At the WC level, monoclinic CGe<sub>2</sub>Mg<sub>3</sub>N<sub>6</sub> (space group C2/m) (remark: doubtful: it includes the strain energy of another functional's geometry) shows a formation energy of -0.14 eV/atom.

At the AM05+SOC level, hexagonal NTi (space group P-6m2) (in the MoN lattice) shows a net magnetic moment of 0.25 μB/atom.

At the GGA-PBEsol level, tetragonal MnSnTe<sub>4</sub>Tl<sub>2</sub> (space group I-42m) shows a formation energy of -0.16 eV/atom.

At the r²SCAN level, tetragonal Cd<sub>2</sub>GeN<sub>4</sub>Sn (space group I-4) (remark: without LO-TO splitting) shows a highest zone-center phonon frequency of 733 cm-1.